First-principles data

GeSb4Se4 (P-3m1) by r2SCAN+D4 → mass density 5.87 g/cc, energy above the convex hull of competing phases 39 meV/atom, electronic DOS g(E$_F$) 0.01 per eV per atom
Si4 Y3 Zn4 (Immm, no. 71) by r2SCAN → heat of formation -0.60 eV per atom
Nb2CI2 (P-3m1) by r2SCAN+D4 → atomic volume 21.6 Å^3/atom
Co3 Ga1 Sc2 (P$\bar{3}$m1, no. 164), (11$\bar{2}$2) surface by r2SCAN → specific surface energy 1.79 J/m²